Computed values

crystal & space group & case & method & E$_{vac}$ − E$_{F}$ [eV] \\
\hline
RaIrAl$_{4}$ (001) surface & Pmma & - & r2SCAN meta-GGA & 1.79 \\
NbV$_{3}$Re$_{4}$ (100) surface & I4/mmm & - & r2SCAN meta-GGA & 4.79 \\
Hf$_{3}$C$_{2}$S$_{2}$ (0001) surface & R$\bar{3}$m & - & r2SCAN meta-GGA & 6.41 \\
Mn$_{11}$Ge$_{8}$ (100) surface & Pnma & - & r2SCAN meta-GGA & 4.61 \\
LaNi$_{2}$SbP (103) surface & P4/nmm & non-spin-polarized & r2SCAN meta-GGA & 3.97 \\
TiV$_{2}$Tc$_{2}$ (110) surface & P4/mmm & - & r2SCAN meta-GGA & 4.58 \\
TaNiAs (110) surface & Pnma & non-spin-polarized & r2SCAN meta-GGA & 4.83 \\
FeSb$_{2}$ (100) surface & I4/mcm & - & r2SCAN meta-GGA & 4.48 \\